First-principles data

With r2SCAN on HSE06 geometries, we obtain for Cu on La's site in hexagonal La2O3 (space group P-3m1) (charge +1, spin 1/2, about C1 symmetry, nucleus: La with 7 O at 2.33 to 2.78 Å, 2.78 Å from the atom with the most spin) (remark: a lower, rearranged state exists; the isotropic part lacks core polarization) an isotropic ¹³⁹La hyperfine coupling a of -13.2 MHz and an axial ¹³⁹La hyperfine coupling b (A∥ = a + 2b) of -1.19 MHz.